Crystal & Symmetry & System & Theory & Remark & Gallium-69 contact hyperfine constant [MHz] & Ga-69 dipolar hyperfine constant A$_{dip}$ (A∥ = A$_{iso}$ + 2A_dip) [MHz] \\
\hline
wurtzite GaN & P63mc & Ir on Ga's site, charge +1, spin 1/2, about Cs symmetry, nucleus: Ga with 4 N at 1.93 to 1.94 Å, 3.26 Å from the atom with the most spin, mean of 2 alike & DD-PBE0 on HSE06 geometries & the isotropic part lacks core polarization & 25.2 & 3.77 \\